formula  space group  theory  result
ScPt6Sn  P4/mmm  r²SCAN  occupation n_3d per Sc atom 1.8; occupied Sc 3d band centre relative to EF -3.20 eV; occupation n_5d per Pt atom 9.0; occupied Pt 5d band centre relative to EF -3.40 eV; occupation n_5s per Sn atom 1.5; occupied Sn 5s band centre relative to EF -8.00 eV
Ag4Br2Cl2F  C2/m  r²SCAN+rVV10  main component Vzz of the EFG tensor at Br -11.2 ×10²¹ V/m²; Br quadrupolar asymmetry parameter ηQ 0.38; modulus of the bromine nuclear quadrupole coupling e²Qq/h 83.7 MHz; frequency of the uppermost Br NQR line 42.9 MHz; main component Vzz of the EFG tensor at Cl 4.87 ×10²¹ V/m²; Cl quadrupolar asymmetry parameter ηQ 0.96
Rb2BaPa2O7  I4/mmm  r²SCAN  modulus of the barium nuclear quadrupole coupling e²Qq/h 5.43 MHz; frequency of the uppermost Ba NQR line 2.72 MHz; main component Vzz of the EFG tensor at Pa 1.43 ×10²¹ V/m²; Pa quadrupolar asymmetry parameter ηQ 0.00
LaRhCuSn2  P21/m  r²SCAN  CIE L* 73; colour parameter a* -1; CIELAB b* 6; C* (CIELAB color) 6
Ho3Os4Ge13  Pm-3n  r²SCAN  density of electronic states at εF 0.33 per eV per atom
KMgAlH6  P312  r²SCAN  atomic volume 13.1 Å^3/atom
Ce4NiOS6  P63mc  r²SCAN  calculated E_CBM − E_VBM in the gapped spin channel 1.66 eV
NaVH3BP2O10  C2/c  HSE06  magnitude of the largest V magnetic moment within atomic spheres 1.56 Bohr magnetons
YbCu3Fe4O12  Im-3  r²SCAN+U  calculated electronic band gap Eg with SOC included 0.07 eV
Cu5Ag  Cmmm  r²SCAN  interband ε2 at 0.5 eV 10; interband ε2 at 0.75 eV 2.7; interband ε2 at 1 eV 1.1; interband ε2 at 1.25 eV 0.51; interband ε2 at 1.5 eV 0.30; interband ε2 at 2 eV 6.7
CaBi2O(PO4)2  Pnma  r²SCAN shifted to the HSE06 gap  long-wavelength refractive index 1.92; ion-clamped dielectric constant 3.68; refractive index n (λ = 589 nm) 1.96; birefringence in the long-wavelength limit 0.083; birefringence at a wavelength of 589 nm 0.087; Abbe no. 29
La2PSe  R-3m  r²SCAN+rVV10  occupation n_5d per La atom 2.0; occupation n_4f per La atom 0.2; occupied La 4f band centre relative to EF -2.42 eV; occupation n_3p per P atom 3.8; occupied P 3p band centre relative to EF -2.62 eV; occupation n_4p per Se atom 4.5